Computed values

Formula, Symmetry, System, Theory, Remark, Result
PtAg3, "P6_3/mmc, No. 194", -, DFT-PBEsol, -, density of states N(E) averaged over approximately E_F ± 0.2 eV 0.291 states/eV per atom; arithmetic mean of the Voigt and Reuss shear moduli 45.46 GPa; isotropic Young's modulus in the Voigt–Reuss–Hill (VRH) scheme 124.1 GPa; elastic stiffness c11 222.2 GPa; elastic stiffness c12 134.3 GPa; elastic stiffness c13 103.1 GPa
ordered ZnSe0.5S0.5, "P-4m2, No. 115", "(1,1) superlattice", DFT (r2SCAN), doubtful, Tr(κ_L)/3 at 300 K 18.79 W/m·K
Ca5S4Se, I4/mmm, -, SG4, -, ΔE_f -2.08 eV per atom
ordered Sn1.5Si1.5Pb, "Amm2, No. 38", -, DFT (r2SCAN), -, V/N 30.4 A^3/atom
NaIn3P2Se2, "P-4m2, No. 115", -, r²SCAN+D3(BJ), -, theoretical VBM–CBM gap 1.16 eV
TaNbCu3Al3, "P4mm, No. 99", -, PET-OMAD-S (machine-learned potential), -, B_0 137 GPa
ordered Ge1.5Sn1.5C, "Cm, No. 8", -, DFT-PBEsol, -, V/N 20.1 A^3/atom
Ag2CaGeCl6, R3, -, DFT (r2SCAN), -, lowest zone-center optical phonon frequency (negative if imaginary) 32.67 cm^-1; average electronic part of the relative permittivity 3.793; zero-frequency electronic refractive index (directional average) 1.948; optical anisotropy Δn (n_e − n_o) -0.029
LaFe2Ge2, I4/mmm, -, hybrid DFT (HSE06), without LO-TO splitting, highest optical phonon frequency at Γ 337 cm^-1
La4Au2Zn3Ag3, "Fmm2, No. 42", -, DFT-PBEsol, without LO-TO splitting, highest optical phonon frequency at Γ 177 cm^-1
La4Ir4NiPd, "C2/m, No. 12", -, SevenNet-0 (machine-learned potential), -, arithmetic mean of the Voigt and Reuss shear moduli 16.90 GPa; isotropic Young's modulus in the Voigt–Reuss–Hill (VRH) scheme 47.81 GPa; Γ-point frequency of the computational cell's topmost phonon branch 224.9 cm^-1; energy relative to the composition-weighted average of La2Ir2Ni and La2Ir2Pd in their Immm forms 2.711 meV atom⁻¹; ν_H 0.414; longitudinal acoustic velocity (polycrystalline average) 3.211 km/s
ordered AlSb0.5As0.5, "P-4m2, No. 115", "(3,3) superlattice", DFT-PBEsol, -, ΔE_f -0.25 eV per atom